Formula; Space group; System; Functional; Remark; Result
Au; Fm-3m; 1/2[110](001) slip; RPBE on r²SCAN geometries; not checked against measurements; γ_usf with in-plane atomic positions held fixed and relaxation along the plane normal 217 mJ/m²
C; Fd-3m; 1/2[1-10](111) slip, shuffle set, n = 2×10²⁰ cm⁻³; LDA on r²SCAN geometries; not checked against measurements; γ_usf, relaxed parallel as well as perpendicular to the slip plane 8881 mJ/m²
Cd; P63/mmc; slip by 1/3[2-1-10] on (0001); RPBE on r²SCAN geometries; "not checked against measurements; the true top may lie between two points"; γ_usf, relaxed parallel as well as perpendicular to the slip plane 24.6 mJ/m²
InP; F-43m; slip by 1/2[1-10] on (111), in the shuffle set, with 10×10²⁰ free electrons per cm³; PBEsol on r²SCAN geometries; not checked against measurements; γ_usf with in-plane atomic positions held fixed and relaxation along the plane normal 678 mJ/m²
TaIr3; Pm-3m; 1/2[110](001) slip, interplanar spacing 1.95 Å at the slip plane; RPBE on r²SCAN geometries; not checked against measurements; "γ_usf with in-plane atomic positions held fixed and relaxation along the plane normal 1830 mJ/m²; generalized stacking fault energy (GSFE) at the end of the slip path, relaxed only normal to the fault plane 585 mJ/m²"
Si; Fd-3m; 1/2[1-10](111) slip, glide-set slip; LDA on r²SCAN geometries; not checked against measurements; γ_usf with in-plane atomic positions held fixed and relaxation along the plane normal 4359 mJ/m²
AlP; F-43m; 1/2[1-10](110) slip; PBEsol on r²SCAN geometries; not checked against measurements; γ_usf, relaxed parallel as well as perpendicular to the slip plane 1404 mJ/m²
NbAs; I41md; slip by [1-10] on (001), between atomic planes 1.97 Å apart; RPBE on r²SCAN geometries; not checked against measurements; γ_usf with in-plane atomic positions held fixed and relaxation along the plane normal 1370 mJ/m²
CaF2; Fm-3m; slip by 1/2[1-10] on (110), between atomic planes 1.92 Å apart; DFT-r2SCAN; not checked against measurements; "γ_usf, relaxed parallel as well as perpendicular to the slip plane 1433 mJ/m²; fractional slip displacement at the energy maximum, with lateral as well as normal relaxation 0.5"
InN; P63mc; slip by 1/3[-12-10] on (10-10), between atomic planes 2.05 Å apart, with 10×10²⁰ free electrons per cm³; DFT-r2SCAN; not checked against measurements; "γ_usf with in-plane atomic positions held fixed and relaxation along the plane normal 1471 mJ/m²; fractional slip displacement at the energy maximum, relaxed only along the plane normal 0.5; peak restoring shear stress from the GSFE curve, normal-only relaxation 13.61 GPa"
Ti; P6_3/mmc; 1/3[-12-10](10-10) slip, stretched by 3% perpendicular to the plane, with the work term for that constant stress included; DFT-r2SCAN; "not checked against measurements; a lower, probably false magnetic state was set aside; this method probably overstates the magnetism; the true top may lie between two points"; "γ_usf with in-plane atomic positions held fixed and relaxation along the plane normal 230 mJ/m²; fractional slip displacement at the energy maximum, relaxed only along the plane normal 0.32"
CoSi2; Fm-3m; 1/2[1-10](111) slip, 1.49 Å between the planes across the cut, both in-plane directions shortened by 2%; RPBE on r²SCAN geometries; not checked against measurements; γ_usf, relaxed parallel as well as perpendicular to the slip plane 1508 mJ/m²
Zr; P63/mmc; slip by 1/3[1-100] on (0001), under 2% tensile biaxial strain in the plane; DFT-r2SCAN; not checked against measurements; "γ_usf with in-plane atomic positions held fixed and relaxation along the plane normal 376 mJ/m²; fractional slip displacement at the energy maximum, relaxed only along the plane normal 0.67; peak restoring shear stress from the GSFE curve, normal-only relaxation 4.42 GPa; generalized stacking fault energy (GSFE) at the end of the slip path, relaxed only normal to the fault plane 302 mJ/m²"
BAs; F-43m; 1/2[1-10](111) slip, glide-set slip; PBEsol on r²SCAN geometries; not checked against measurements; γ_usf, relaxed parallel as well as perpendicular to the slip plane 2378 mJ/m²
Ge; Fd-3m; 1/2[1-10](110) slip; PBEsol on r²SCAN geometries; not checked against measurements; γ_usf with in-plane atomic positions held fixed and relaxation along the plane normal 1282 mJ/m²
HfN; Fm-3m; 1/2[1-10](110) slip, compressed by 3% perpendicular to the plane, with the work term for that constant stress included; LDA on r²SCAN geometries; not checked against measurements; γ_usf with in-plane atomic positions held fixed and relaxation along the plane normal 2238 mJ/m²
GeO2; P4_2/mnm; glide by [100] on the (001) slip plane, interplanar spacing 1.44 Å at the slip plane; DFT-r2SCAN; "not checked against measurements; the crystal came apart on this path, so it's no barrier to slip"; "γ_usf, relaxed parallel as well as perpendicular to the slip plane 4774 mJ/m²; fractional slip displacement at the energy maximum, with lateral as well as normal relaxation 0.5"
TiN; Fm-3m; 1/2[110](001) slip; PBEsol on r²SCAN geometries; not checked against measurements; γ_usf with in-plane atomic positions held fixed and relaxation along the plane normal 2520 mJ/m²
ZnS; F-43m; 1/2[1-10](111) slip, shuffle set, free-hole concentration of 10×10²⁰ cm⁻³; DFT-r2SCAN; not checked against measurements; "γ_usf, relaxed parallel as well as perpendicular to the slip plane 834 mJ/m²; fractional slip displacement at the energy maximum, with lateral as well as normal relaxation 0.5"
CdTe; F-43m; 1/6[11-2](111) slip, glide set, p-type, free carriers 10×10²⁰ /cm³; HSE06 on r²SCAN geometries; not checked against measurements; "γ_usf with in-plane atomic positions held fixed and relaxation along the plane normal 397 mJ/m²; generalized stacking fault energy (GSFE) at the end of the slip path, relaxed only normal to the fault plane 9.8 mJ/m²"
AlN; P63mc; slip by 1/3[1-100] on (0001), in the glide set, with 10×10²⁰ free holes per cm³; LDA on r²SCAN geometries; not checked against measurements; "γ_usf with in-plane atomic positions held fixed and relaxation along the plane normal 2155 mJ/m²; generalized stacking fault energy (GSFE) at the end of the slip path, relaxed only normal to the fault plane 200 mJ/m²"
Pt3Ti; Pm-3m; slip by 1/2[1-10] on (111), between atomic planes 2.26 Å apart; PBEsol on r²SCAN geometries; not checked against measurements; "γ_usf with in-plane atomic positions held fixed and relaxation along the plane normal 850 mJ/m²; generalized stacking fault energy (GSFE) at the end of the slip path, relaxed only normal to the fault plane 372 mJ/m²"
NbC; Fm-3m; 1/2[110](001) slip; LDA on r²SCAN geometries; not checked against measurements; γ_usf with in-plane atomic positions held fixed and relaxation along the plane normal 2525 mJ/m²
AlFe; Pm-3m; glide by [001] on the (100) slip plane; LDA on r²SCAN geometries; not checked against measurements; γ_usf with in-plane atomic positions held fixed and relaxation along the plane normal 2448 mJ/m²
W; Im-3m; 1/2[1-11](110) slip, εxx = εyy = −2%, with x and y in the plane; LDA on r²SCAN geometries; not checked against measurements; γ_usf with in-plane atomic positions held fixed and relaxation along the plane normal 1741 mJ/m²
ZnSe; F-43m; 1/2[1-10](111) slip, shuffle plane, 3% compression along the slip-plane normal, work done against that constant stress included; HSE06 on r²SCAN geometries; not checked against measurements; γ_usf with in-plane atomic positions held fixed and relaxation along the plane normal 846 mJ/m²
GaSb; F-43m; 1/2[1-10](111) slip, shuffle-type slip, interplanar direction extended by 3%, energy counted with the work against the fixed normal stress; LDA on r²SCAN geometries; not checked against measurements; γ_usf with in-plane atomic positions held fixed and relaxation along the plane normal 889 mJ/m²
TiO2; P42/mnm; slip by [110] on (001), between atomic planes 1.48 Å apart; PBEsol on r²SCAN geometries; "not checked against measurements; a relaxation didn't converge; the crystal is soft or unstable, so it depends on the cell's height; the crystal came apart on this path, so it's no barrier to slip"; γ_usf with in-plane atomic positions held fixed and relaxation along the plane normal 3213 mJ/m²
GaN; P6_3mc; 1/3[-12-10](10-10) slip, short-spacing cut, adjacent atomic layers separated by 0.92 Å; LDA on r²SCAN geometries; not checked against measurements; γ_usf, relaxed parallel as well as perpendicular to the slip plane 2825 mJ/m²
BN; F-43m; 1/2[1-10](111) slip, shuffle-type slip, both in-plane axes elongated by 2%; HSE06 on r²SCAN geometries; not checked against measurements; γ_usf with in-plane atomic positions held fixed and relaxation along the plane normal 7799 mJ/m²
CdSe; P6_3mc; 1/3[-1-123](11-22) slip, interplanar spacing 1.39 Å at the slip plane; DFT-r2SCAN; not checked against measurements; "γ_usf with in-plane atomic positions held fixed and relaxation along the plane normal 862 mJ/m²; fractional slip displacement at the energy maximum, relaxed only along the plane normal 0.75; peak restoring shear stress from the GSFE curve, normal-only relaxation 7.17 GPa"
MoSi2; I4/mmm; glide by [100] on the (010) slip plane, interplanar spacing 1.60 Å at the slip plane; PBEsol on r²SCAN geometries; not checked against measurements; γ_usf, relaxed parallel as well as perpendicular to the slip plane 2350 mJ/m²